First-principles data

HfZrTi4N6 (P3m1, trigonal), neutral interstitial N (N_i), 48-atom host supercell | hybrid DFT (HSE06) | density of states within about 0.4 eV of the Fermi level 0.296 states/eV per atom
Tl2PbHfSe4 (C2/c), neutral Hf interstitial, 32-atom cell, from the pure elements | DFT (r2SCAN) | formation energy 2.4 eV
SrCaAg3 (Cmcm, orthorhombic) | hybrid DFT (HSE06) | density of states within about 0.2 eV of the Fermi level 0.392 states/eV per atom
LaNiGe2 (Pnma) | DFT (PBEsol) | volume 19 Å³ per atom